Simulation summary

Compound  Symmetry  System  observed  Theory  Remark  Result
the gas-phase dissociative electron attachment e⁻ + HfH3Cl → HfH2Cl⁻ + H  -  -  -  r²SCAN-D4//ωB97X-D3(BJ)  not checked against measurements  thermochemical threshold at 0 K 2.46 eV
bare Cu(111)  -  reaction HfCp(NMe2)3 → Hf(C5H5)(NMe2)2* + NMe2* (HfCp(NMe2)3 = (cyclopentadienyl)tris(dimethylamido)hafnium) at a full inhibitor layer of CF3COOH (bound by CF3COOH → C2O2F3* + ½ H2; 6.1 per nm²), less one molecule per cell,, 1.48 nm² cell  -  r²SCAN+rVV10  not checked against measurements; a surface atom is drawn up, over an unknown barrier; the inhibitors move aside, over an unknown barrier  adsorbed-product state energy with respect to the isolated reactants -0.15 eV
isolated neutral Al–Kr atom pair  -  lowest-lying state found, taken as positive with the positive pole at Kr  -  scalar-relativistic r²SCAN  -  μ(R = 0.2 Å) -0.07 D; μ(R = 0.25 Å) 2.25 D; μ(R = 0.3 Å) -0.76 D; μ(R = 0.35 Å) 1.59 D; μ(R = 0.4 Å) 1.88 D; μ(R = 0.45 Å) 2.16 D
amorphous indium zinc oxide (In:Zn = 1:3 in atomic ratio) with interstitial oxygen  -  peroxo species when q = 0, r(O–Zn) = 1.98, 2.04, 2.42 Å and, for the partner atom, r(O′–Zn) = 1.98, 2.04 Å  -  HISS  a learned potential made the glass; not checked against measurements, and a related check on crystals missed; a single hole may be bound too weakly; one site in one model  correlation energy U including structural relaxation -2.15 eV
YAl3N4  Cm, no. 8  P_i, ordered phase of the alloy  -  DFT-HSE06  the guest may have taken a host atom's site; this charge state isn't settled  r_min(P–N), charge state q = +5 1.62 Å
ruthenium monoaluminide (RuAl)  Pm-3m, no. 221  -  bulk modulus = 208 GPa  DFT-r2SCAN  -  bulk modulus 220 GPa
polar o-phase (Pca21) HfO2 (111) film with 5 layers of metal ions and vacuum on both sides  -  polar c axis, coverage of 2 H2O per 45 Å² on each face  -  r²SCAN+rVV10  not checked against measurements  mean M–(μ_3-O) bond distance on the face with negative bound charge 2.11 Å; mean QTAIM charge of O coordinated by 3 cations at the negative-polarization surface -1.32 e; mean M–(μ_4-O) bond distance on the face with negative bound charge 2.18 Å; mean QTAIM charge of O coordinated by 4 cations at the negative-polarization surface -1.35 e; average cation–OH bond length for 1-fold coordinated OH on the negative polar surface 2.02 Å; average Bader charge of OH coordinated to 1 cation on the negatively polarized surface -0.65 e
perovskite SrZrO3  -  (111) film at +2% biaxial strain, space group P21/c  -  HSE06 on r²SCAN+rVV10 geometries  not checked against measurements  calculated energy band gap 5.2 eV
reaction ZrI2* → ZrI* + I* on Si-terminated ZrSi2(021) (axes c < a < b)  -  -  -  rev-vdW-DF2  this method puts whole depositions too far uphill  energy change of the surface reaction, each species adsorbed on its own 0.07 eV
H2O adsorbed on β-Si3N4(0001) with 6.0 OH and 6.0 NH per nm²  -  coverage 0.67 per nm², intact  -  CCSD(T)-corrected RPA+rSE//r²SCAN+rVV10  not checked against measurements; the surface is metastable, as it has a lower form  adsorption energy E_ads (negative = exothermic) -0.53 eV
native cobalt oxide, modelled as wurtzite CoO(0001) with 5.7 bridging OH/nm²  -  MoCl5 adsorbed on a full inhibitor layer of aniline (bound by aniline + OH* → C6H6N* + H2O; 3.6 per nm²), supercell area 1.40 nm², p_gas = 10 Pa  -  transition-state theory on HSE06-D3(BJ)//r²SCAN+rVV10  not checked against measurements; it binds more strongly between the inhibitors; the adsorbed precursor is ionized, so this holds only at about one per cell; with estimated vibrations  base-10 logarithm of the equilibrium fractional coverage of the intact adsorbate at 400 °C, without reactions 0.0
fluorine at a Σ5 coincidence-site-lattice symmetric tilt boundary in fcc Ir, (310) plane and [001] tilt axis  -  solute in place of Ir, solute density per area 1.07 nm⁻²  -  PBEsol + Landauer transport  the same calculation in r2SCAN missed its lab check on pure metals' clean boundaries; may not be converged  solute-induced increase in specific grain boundary resistance 0.004 fΩ m²; resistance-area product 0.788 fΩ m²; mean electron reflectance 61.8 %; Landauer conductance per unit area 0.7851 ×10¹⁵ S/m²
In atom dissolved interstitially in amorphous Ta50Si20N30  -  initial guess: largest voids, structure relaxed, mean across sites  -  DFT-r2SCAN  a learned potential made the glass  Bader charge of In at rest -0.16 e; volume enclosed by the zero-flux surfaces around In at its equilibrium site 19.3 Å³; magnetic moment of In at rest (not at a saddle point) 0.0 μ_B; nearest-neighbour distance from In at its equilibrium position 2.52 Å
gas-phase dissociative ionization e⁻ + AlMe2(OAc) → AlMe2⁺ + OAc + 2 e⁻  -  -  -  CCSD(T)//ωB97X-D3(BJ)  not checked against measurements  thermochemical threshold at 0 K 12.28 eV
bare wurtzite ZnO(10-10)  -  ordered monolayer of the phosphonic acid C12H27O3P (R-PO(OH)2 → RPO3H* + H*, R = dodecyl, H* on a surface anion), surface density 2.39 molecules per nm², 2 in each cell  -  rev-vdW-DF2  -  number of gauche defects in the tails 1 per cell; avg. no. of bonds to substrate 2 per molecule; average O(molecule)–Zn(surface) bond distance 1.95 Å
gas-phase reaction Fe(dmp)2 → Fe(dmp) + dmp  -  dmp: 3-dimethylaminopropyl  -  r²SCAN-D4//PBE0-D3(BJ)  not checked against measurements; a ground state's spin is unsure  BDE at 298 K 297.0 kJ/mol
amorphous Ga-Zn-O with Ga:Zn = 1:1  -  Ga atom (neighbours O at 1.82, 1.83, 1.83 and 1.88 Å; nearest metal Ga at 3.03 Å; 2.47 Å from the defect) at interstitial H (charge 0; as H on metal; nearest metals Zn at 1.8 Å, Zn at 1.9 Å, Ga at 2.5 Å, Ga at 3.2 Å and Zn at 3.5 Å)  -  LAK on r²SCAN geometries  a learned potential made the glass; the structure isn't a minimum in HSE06; the isotropic part lacks core polarization; this form is never the stable one in HSE06  ⁶⁹Ga isotropic hyperfine coupling constant -36.7 MHz; principal ⁶⁹Ga hyperfine coupling constant of smallest magnitude -36.1 MHz; intermediate-magnitude principal component of the gallium-69 hyperfine interaction -36.6 MHz; largest-magnitude principal component of the gallium-69 hyperfine interaction -37.6 MHz
Be,O-codoped wurtzite AlN with 2.08% of the cation sites occupied by Be and 2.08% of the anion sites by O  -  cell and ions relaxed to zero stress, one Al47BeN47O SQS cell, single ferroelectric domain  -  DFT-PBEsol  the same calculation in r2SCAN+rVV10 missed its lab check  piezoelectric charge constant d33 6.0 pm/V; piezoelectric charge constant d31 -2.5 pm/V; piezoelectric charge constant d15 -2.9 pm/V; effective piezoelectric coefficient d33,f of a clamped film along c 4.55 pm/V
bare IrO2(110)  -  etch step CH3Cl(g) → CH3 (on 1 Ir) + Cl (on 1 Ir) (CH3Cl breaking its C-Cl bond), 1.20 nm² cell  -  RPBE//r²SCAN+rVV10  not checked against measurements  E_ads before reaction (negative = bound) -0.58 eV
the gas-phase reaction HfCp2Cl2 + SiH(OSiH3)3 → Hf(Si(OSiH3)3)CpCl2 + CpH  -  second reactant: a molecular model of a hydride; surface modeled: silica  -  ωB97X-D3(BJ)  -  activation entropy ΔS‡ at 298 K and 1 bar for the singlet pathway from isolated reactants -215.9 J/(mol K); change in zero-point energy on going from the free reactants to the singlet transition state 3.6 kJ/mol
gas-phase reaction Ru(chd)(CO)2 + Si(OH)(CH3)(OSiH3)2 → RuH(OSi(CH3)(OSiH3)2)(chd)(CO)2  -  second reactant: a molecular model of a silanol beside a methyl; surface modeled: a low-k organosilicate; chd: 1,3-cyclohexadiene  -  transition-state theory with Eckart tunneling on r²SCAN-D4//ωB97X-D3(BJ)  not checked against measurements; part of the path wasn't followed, so the barrier may be higher  log₁₀[k_∞(100 °C)/(cm³ molec⁻¹ s⁻¹)] -25.2; log₁₀[k_∞(200 °C)/(cm³ molec⁻¹ s⁻¹)] -23.6; log₁₀[k_∞(300 °C)/(cm³ molec⁻¹ s⁻¹)] -22.6; log₁₀[k_∞(400 °C)/(cm³ molec⁻¹ s⁻¹)] -21.8
gas-phase dissociation SiEtCl3⁻ → SiEtCl2⁻ + Cl  -  -  -  ωB97M-V//ωB97X-D3(BJ)  not checked against measurements  dissociation energy at 0 K 2.83 eV
bare Mo(110)  -  C atom (bonded to 3 H and C) of intact adsorbed acetic acid, coverage 0.89 per nm²  -  r²SCAN on r²SCAN+rVV10 geometries  -  Bader charge on C in the ground state 0.08 e; Bader charge on C in the core-hole state, including the charge of the hole -1.11 e; increase in the adsorbate's Bader electron population with the core hole (an overestimate of the charge transfer) 0.48
fourth intermediate in the aqueous cleavage of the Si-N bond of Si(NH2)2F-NHSiH3 (a cluster model of silicon nitride) by two HF  -  3 further explicit waters, etchant at 1 mol/L, its parts already together, associative path; at this point: adduct  -  ωB97M-V/SMD//B3LYP-D4  -  Wiberg bond index of the Si–N bond to the leaving group 0.43; net atomic charge of the silicon centre from intrinsic atomic orbitals 1.88 e; partial charge on the leaving nitrogen from intrinsic atomic orbital analysis -0.92 e
the Sc adatom on Al/Sc-terminated C15 Al2Sc(110)  -  ideal cut, lowest-energy termination  -  RPBE + transition-state theory with an assumed prefactor  the same calculation in r2SCAN missed its lab check on pure metals' adatoms; its lowest form is Sc on Al's site plus Al adatom; no saddle was resolved above the path's highest minimum; the saddle point is unconfirmed; uses lower magnetic states in which it wasn't relaxed; this ideal face wouldn't be stable in equilibrium  log₁₀(D_∥ / cm² s⁻¹) of the defect at 300 °C, parallel to [-110] -16.7; log10 of the surface-layer thickness–diffusivity product for mass transport (δD, cm^3 s^-1), 100 °C, along [-110], at exact stoichiometry -39.4; log10 of the surface-layer thickness–diffusivity product for mass transport (δD, cm^3 s^-1), 300 °C, along [-110], at exact stoichiometry -28.8; log10 of the surface-layer thickness–diffusivity product for mass transport (δD, cm^3 s^-1), 400 °C, along [-110], at exact stoichiometry -25.8
wurtzite GaN with Be on 4.17% of the cation sites and O on 4.17% of the anion sites  -  stress-free, one quasi-random Ga46Be2N46O2 cell  -  DFT-HSE06  not checked against measurements  piezoelectrically stiffened longitudinal sound velocity along the c axis 8.20 km s⁻¹
elementary step Ta(CH3O)3(NH)(ad) → Ta(CH3O)2(NH)(ad) + CH3O(ad) on ε-TaN(10-11) terminated by N atoms  -  -  -  harmonic transition-state theory on rev-vdW-DF2  this method missed its lab check on barriers  log10 of the rate constant of the forward reaction in s⁻¹ at 200 °C 7.9; log10 of the rate constant of the forward reaction in s⁻¹ at 300 °C 9.0; log10 of the rate constant of the forward reaction in s⁻¹ at 400 °C 9.7; log10 of the backward rate constant in site⁻¹ s⁻¹ at 300 °C and unit coverages 0.5
amorphous In-Ga-O with In:Ga = 1:1  -  hydroxyl's H at interstitial H (charge -1; with two electrons trapped on metals)  -  HSE06 on r²SCAN geometries  such values missed their lab check, which had only other elements; a learned potential made the glass; some sites may ionize in a larger cell; some sites aren't minima in HSE06; most sites include a lasting rearrangement of the glass; most sites are probably less stable than at charge +1  ²H nuclear quadrupole coupling constant C_Q (mean absolute value, 16 sites) 0.228 MHz; ²H C_Q magnitude (min. of 16 sites) 0.159 MHz; highest absolute value of C_Q(²H) across 16 sites 0.286 MHz; standard deviation (1σ) of the magnitude of the ²H quadrupolar coupling constant C_Q over 16 sites 0.039 MHz; mean abs(C_Q) for ²H over the 3 sites whose O is coordinated to 2 In + 1 Ga 0.219 MHz; size of the quadrupole coupling C_Q of ²H (mean over the 4 sites where its O is bonded to 3 In) 0.260 MHz
an O vacancy holding one H in amorphous In-Ga-Zn oxide (In:Ga:Zn = 3:1:2)  -  mean over 3 sites with 2 In + 1 Ga + 1 Zn around the site, Fermi level at the conduction band minimum, against ½O2 and ½H2  -  DFT-HSE06  a learned potential made the glass; not checked against measurements  E_f (q = +1) 2.87 eV
amorphous LaAlO3  -  reaction La-O + H2O → La-OH + H-O of one molecule with one La-O bond, at one 2.22 Å bond picked for a low transition state and for a low product, with the attacked La bonded to 6 O, and the leaving O to 3 La at angles of 118° and 127° to the bond  -  PBE0-D3(BJ) on r²SCAN+rVV10 geometries  a learned potential made the glass; the molecule falls apart with no barrier; the attacked bond doesn't fully break  calculated product-state energy gap of the cell at the Gamma point 6.17 eV
the gas-phase dissociative ionization e⁻ + AlCl(NH2)2 → AlCl(NH2)⁺ + NH2 + 2 e⁻  -  -  -  ωB97M-V//ωB97X-D3(BJ)  not checked against measurements  thermochemical threshold at 0 K 11.82 eV
ruthenium metal (Ru)  P6_3/mmc, no. 194  isolated 2.35 nm thick (0001) slab, 11 ML thick  -  DFT-r2SCAN  this method missed its lab check on elements' work functions  work function 4.99 eV